DFT results

V_O near the GeO₂/Ge(001) interface, model 2, 1.5 Å into the Ge from interface 1, total charge +1, reaction: Ge-H-Ge → Ge-Ge + H on a nearby anion
functional: HSE06 + transition-state theory with a kT/h prefactor
remark: one path at one site in one model; not checked against measurements
base-10 logarithm of the zero-point-corrected forward rate in s⁻¹ at 125 °C: 2.9
base-10 logarithm of the zero-point-corrected forward rate in s⁻¹ at 400 °C: 7.2